Computed values

Ti4Co5Ag in P4/mmm, (110) surface, 8.4 Å film; DFT-HSE06; work function 4.41 eV